First-principles data

| formula | case | theory | remark | result |
|---|---|---|---|---|
| low-density amorphous InGaZnO4 (5.53 g/cm³) | O atom (bonded to 2 In and 2 Zn at 1.91 to 2.49 Å), undefected host, quenched structure no. 7 | r²SCAN with semicore states | such values missed their lab check; a learned potential made the glass | quadrupole coupling C_Q of ¹⁷O 2.98 MHz |
| hydroxylated α-cristobalite SiO2(101) with 4.9 single silanols per nm² | reaction O-Hf(C5H5)(OH)2* + H2O → O-Hf(OH)3* + CpH (co-reactant's ligand exchange; following O-H* + HfCp(NMe2)3 → O-Hf(C5H5)(NMe2)2* + HNMe2 and then O-Hf(C5H5)(NMe2)2* + H2O → O-Hf(C5H5)(NMe2)(OH)* + HNMe2 and then O-Hf(C5H5)(NMe2)(OH)* + H2O → O-Hf(C5H5)(OH)2* + HNMe2; the grafted Hf is bonded to one O of the surface), lateral cell area of 1.63 nm² | transition-state theory on RPBE//r²SCAN+rVV10 | r2SCAN+rVV10 missed its lab check on barriers; a higher saddle may lie on the way | log10 of the rate constant of crossing the barrier in s⁻¹ (from the adsorbed state, 300 °C) 2.7; log10 of the rate constant of crossing the barrier in s⁻¹ (from the adsorbed state, 400 °C) 4.2 |
| (-111)-oriented monoclinic HfO2 after surface hydroxylation (2.3 × 10¹⁴ terminal and 2.3 × 10¹⁴ bridging OH groups/cm²) | surface Hf atom (bonded to 6 O, and to C of the adsorbate; 1.6 Å below the adsorbate-free surface's top heavy atom) beside intact adsorbed AlEt3, coverage 0.76 × 10¹⁴ cm⁻² | PBEsol ΔSCF on r²SCAN+rVV10 geometries | its lab check passed, but had no case like this; its calibration, in a metal, may not carry over; a bond of the surface opens; less sure for a transition metal in a compound | core-level Hf 4f7/2 binding energy (from the vacuum level of the adsorbate-free surface, calibrated to one measured line) 20.97 eV |
| reaction Ru(CH2CHCH2)2(cod)* → Ru(cyclo[CCH2CH2CHCHCH2CH2CH])(CH2CHCH2)2* + H* on Ru(0001) | cod: 1,5-cyclooctadiene | optB88-vdW//rev-vdW-DF2 | this method puts whole depositions too far uphill | reaction energy (each species adsorbed separately) -1.92 eV |
| C2H2* → 2 CH* on Mo(110) | - | optB88-vdW//rev-vdW-DF2 | the same calculation in rev-vdW-DF2 missed its lab check | activation barrier from the adsorbed reactant 1.06 eV; energy of the transition state relative to the gas-phase reactant -2.91 eV |